Computed values

With r2SCAN+rVV10, we obtain for a shorted capacitor of polar (Pca21) Hf0.5Zr0.5O2 (001) between Si-ended CoSi2(001) electrodes (8 cation planes thick, ordered alloy, fluorite-type CoSi2 strained to fit the film, abrupt single-domain model, polarization counted from cubic fluorite, with 1/2 O removed and 1/2 N added for each outermost cation at its top interface, polarized away from the top interface, at the interface that the polarization points away from) (remark: not checked against measurements; the electrode is strained by up to 5.1%) an interface distance d from the film's terminal cations to the electrode's first atomic layer of 2.71 Å, a buckling of the interfacial electrode plane of 0.23 Å, a σ_Bader (electrode half next to the interface) of 6.88 e/nm², a mean Bader charge on the outermost nitrogen atoms of the film of -2.09 e, a mean Bader charge on the outermost oxygen atoms of the film of -1.50 e and a largest outward offset of the film's N from its terminal cation layer of 1.43 Å.
With r2SCAN+rVV10, we obtain for the MoN(0001)/w-Al₀.₈₆Sc₀.₁₄N(0001)/MoN(0001) junction in short circuit with N termination of both electrodes (8 cation planes thick, ordered alloy with zigzag chains of the rarer cation, NiAs-type MoN strained to fit the film, abrupt single-domain model, at the interface that the polarization points toward) (remark: not checked against measurements; an electrode reconstructed) an interface distance d from the film's terminal cations to the electrode's first atomic layer of 1.83 Å, a buckling of the interfacial electrode plane of 0.11 Å, a σ_Bader (electrode half next to the interface) of -7.01 e/nm², a mean Bader charge on the outermost nitrogen atoms of the film of -2.27 e and a largest outward offset of the film's N from its terminal cation layer of -0.54 Å.
Calculations on a Pca2_1 Hf₀.₅Zr₀.₅O₂(111) ferroelectric capacitor with Rh(111) electrodes under short-circuit boundary conditions (6 cation planes thick, ordered alloy, fcc Rh strained to fit the film, abrupt single-domain model, polarization counted from cubic fluorite, with 1/2 F added for each outermost cation at its top interface, polarized toward the top interface, at the interface that the polarization points away from) with r2SCAN+rVV10 (remark: not checked against measurements; the film became distorted at an interface) yield an interface distance d from the film's terminal cations to the electrode's first atomic layer of 2.88 Å, a buckling of the interfacial electrode plane of 0.16 Å, a σ_Bader (electrode half next to the interface) of 1.08 e/nm², a mean Bader charge on the outermost oxygen atoms of the film of -1.22 e and a largest outward offset of the film's O from its terminal cation layer of 1.00 Å.
With r2SCAN+rVV10, we obtain for a shorted capacitor of wurtzite Al0.67Sc0.33N (0001) on Pt(111) and under Hf-ended HfN(111) (8 cation planes thick, ordered alloy with zigzag chains of the rarer cation, fcc Pt and rock-salt HfN strained to fit the film, abrupt single-domain model, polarized away from the top interface, at the interface that the polarization points toward) (remark: not checked against measurements) an interface distance d from the film's terminal cations to the electrode's first atomic layer of 2.41 Å, a buckling of the interfacial electrode plane of 0.09 Å, a σ_Bader (electrode half next to the interface) of -5.40 e/nm², a mean Bader charge on the outermost nitrogen atoms of the film of -2.18 e and a largest outward offset of the film's N from its terminal cation layer of -0.50 Å.
Calculations on a short-circuited RuO₂(100)/Hf₀.₅Zr₀.₅O₂(001)/RuO₂(100) capacitor with a polar Pca2_1 film and O-terminated electrodes (8 cation planes thick, ordered alloy, rutile RuO2 strained to fit the film, abrupt single-domain model, polarization counted from cubic fluorite, with 1/2 N added for each outermost cation at its top interface, polarized away from the top interface, at the interface that the polarization points toward) with r2SCAN+rVV10 (remark: not checked against measurements; the film reconstructed here) yield an interface distance d from the film's terminal cations to the electrode's first atomic layer of 1.49 Å, a buckling of the interfacial electrode plane of 0.53 Å, a σ_Bader (electrode half next to the interface) of -2.29 e/nm², a mean Bader charge on the outermost oxygen atoms of the film of -1.15 e and a largest outward offset of the film's O from its terminal cation layer of 1.27 Å.
With r2SCAN+rVV10, we obtain for a wurtzite Ga₀.₆₇Sc₀.₃₃N(0001) thin-film capacitor with its top and bottom Mo(110) electrodes shorted together (8 cation planes thick, ordered alloy with zigzag chains of the rarer cation, bcc Mo strained to fit the film, single domain, at the interface that the polarization points away from) (remark: not checked against measurements; the electrode is strained by up to 5.2%; an interface reacted) an interface distance d from the film's terminal cations to the electrode's first atomic layer of 2.52 Å, a buckling of the interfacial electrode plane of 0.37 Å, a σ_Bader (electrode half next to the interface) of 5.52 e/nm², a mean Bader charge on the outermost nitrogen atoms of the film of -1.54 e and a largest outward offset of the film's N from its terminal cation layer of 2.53 Å.
Calculations on a shorted capacitor of wurtzite Zn0.67Mg0.33O (0001) between Rh(111) electrodes (8 cation planes thick, ordered alloy with zigzag chains of the rarer cation, fcc Rh strained to fit the film, abrupt single-domain model, at the interface that the polarization points toward) with r2SCAN+rVV10 (remark: not checked against measurements) yield an interface distance d from the film's terminal cations to the electrode's first atomic layer of 2.43 Å, a buckling of the interfacial electrode plane of 0.10 Å, a σ_Bader (electrode half next to the interface) of -2.43 e/nm², a mean Bader charge on the outermost oxygen atoms of the film of -1.39 e and a largest outward offset of the film's O from its terminal cation layer of -0.66 Å.
With r2SCAN+rVV10, we obtain for a shorted capacitor of wurtzite Al0.67Sc0.33N (0001) between Mo(110) electrodes (8 cation planes thick, ordered alloy with zigzag chains of the rarer cation, bcc Mo strained to fit the film, single domain, with Y in place of all the outermost cations at its top interface, polarized toward the top interface, at the interface that the polarization points toward) (remark: not checked against measurements; an interface reacted) an interface distance d from the film's terminal cations to the electrode's first atomic layer of 2.96 Å, a buckling of the interfacial electrode plane of 0.22 Å, a σ_Bader (electrode half next to the interface) of -1.85 e/nm², a mean Bader charge on the outermost nitrogen atoms of the film of -1.82 e and a largest outward offset of the film's N from its terminal cation layer of 1.61 Å.